Computed values

compound  space group  functional  remark  energy per atom referenced to the P212121 structure [meV/atom]
quartz (silica)  #154  PET-OMAD-S (machine-learned potential)  -  0.49
CsSb  F-43m  revTPSS  doubtful: it includes the strain energy of another functional's geometry  1228
γ-SnF2  P41212  MACE-MPA-0 (machine-learned potential)  -  0.00